Calculated properties

Task: estimate the RPBE result for a 3-atom W cluster on bare CoSi<sub>2</sub>(111), ending in a Si-Co-Si trilayer (unreacted on the surface) (remark: the same calculation in r2SCAN+rVV10 missed its lab check; rests on an intact structure that is metastable against reacting with the surface).
Answer: energy of the heaped or upright form less the flat-lying form 3.75 eV

Q: What does RPBE give for cobalt cluster (n = 4) on a bare theta-phase TaN(0001) substrate with an tantalum-terminated surface (unreacted on the surface) (remark: the same calculation in r2SCAN+rVV10 missed its lab check; its magnetic state differs between methods)?
A: The energy of the heaped or upright form less the flat-lying form is 1.61 eV.

Task: estimate the r2SCAN+rVV10 result for adsorbed W cluster of size n = 4 on Rh(111) (unreacted on the surface) (remark: this method missed its lab check; the slab's magnetism may be an artefact).
Answer: energy of the heaped or upright form less the flat-lying form 1.00 eV

Task: estimate the RPBE result for Ni_6 adsorbed on NH-for-N substituted TiN(111) (the next N layer fully replaced by NH) (unreacted on the surface) (remark: the same calculation in r2SCAN+rVV10 missed its lab check; a lower flat form between the capping groups may have been missed; a larger cell may hold a lower, longer shape; rests on an intact structure that is metastable against reacting with the surface; an idealized termination).
Answer: energy of the heaped or upright form less the flat-lying form -1.38 eV

Q: What does r2SCAN+rVV10 give for Ta_3 on Si(111):CH<sub>3</sub>, one CH<sub>3</sub> per outermost Si atom (unreacted on the surface) (remark: this method missed its lab check; may include a change of the surface itself; rests on an intact structure that is metastable against reacting with the surface)?
A: The energy of the heaped or upright form less the flat-lying form is -0.82 eV.

Q: What does rev-vdW-DF2 give for a cluster of 2 Al atoms on a 1L h-BN sheet (unreacted on the surface) (remark: the same calculation in r2SCAN+rVV10 missed its lab check)?
A: The energy of the heaped or upright form less the flat-lying form is 0.29 eV.

Task: estimate the r2SCAN+rVV10 result for a 3-atom Rh cluster on Ru(0001) (unreacted with the surface) (remark: this method missed its lab check).
Answer: energy of the heaped or upright form less the flat-lying form 2.39 eV

Task: estimate the r2SCAN+rVV10 result for Sn_4 on tetragonal W<sub>2</sub>N (β-Mo<sub>2</sub>N type), clean (001) surface (unreacted on the surface) (remark: this method missed its lab check; the slab's magnetism may be an artefact; the surface is metastable, as it has a lower form).
Answer: energy of the heaped or upright form less the flat-lying form 1.13 eV

Q: What does DFT (PBEsol) give for an Al cluster (n = 3) deposited on α-cristobalite SiO<sub>2</sub>(101) with 4.9 Q³ (single) silanols per nm² (unreacted on the surface) (remark: the same calculation in r2SCAN+rVV10 missed its lab check; may include a change of the surface itself; rests on an intact structure that is metastable against reacting with the surface)?
A: The energy of the heaped or upright form less the flat-lying form is -0.25 eV.

Q: What does DFT (PBEsol) give for a 3-atom Cu cluster on fluorinated α-Al2O3(0001), with 15.3 bridging F per nm² (unreacted with the surface) (remark: the same calculation in r2SCAN+rVV10 missed its lab check)?
A: The energy of the heaped or upright form less the flat-lying form is -0.17 eV.

Q: What does DFT (PBEsol) give for 2-atom Au cluster on a free-standing MoS<sub>2</sub> monolayer with 1/16 of the top-layer S atoms removed (unreacted on the surface) (remark: the same calculation in r2SCAN+rVV10 missed its lab check; only one of the forms has an atom in the vacancy)?
A: The energy of the heaped or upright form less the flat-lying form is -1.93 eV.

Task: estimate the HSE06+D3(BJ)//r2SCAN+rVV10 result for a 4-atom Ag cluster on monolayer WSe2 (unreacted with the surface) (remark: the same calculation in r2SCAN+rVV10 missed its lab check; the flat form may be barely stable, or a saddle).
Answer: energy of the heaped or upright form less the flat-lying form -0.08 eV

Task: estimate the RPBE result for a 6-atom W cluster on Cu(111) (unreacted with the surface) (remark: the same calculation in r2SCAN+rVV10 missed its lab check; a larger cell may hold a lower, longer shape; rests on an intact structure that is metastable against reacting with the surface).
Answer: energy of the heaped or upright form less the flat-lying form -0.63 eV

Q: What does r2SCAN+rVV10 give for a 5-atom Mo cluster on Ag(111) (unreacted with the surface) (remark: this method missed its lab check; rests on an intact structure that is metastable against reacting with the surface; the program warned about an electronic state)?
A: The energy of the heaped or upright form less the flat-lying form is -0.53 eV.

Task: estimate the RPBE result for adsorbed Au cluster of size n = 5 on Mo(110) (unreacted on the surface) (remark: the same calculation in r2SCAN+rVV10 missed its lab check).
Answer: energy of the heaped or upright form less the flat-lying form 0.84 eV

Task: estimate the RPBE result for a 4-atom Sn cluster on bare β-Mo<sub>2</sub>N(001) (unreacted on the surface) (remark: the same calculation in r2SCAN+rVV10 missed its lab check).
Answer: energy of the heaped or upright form less the flat-lying form 0.68 eV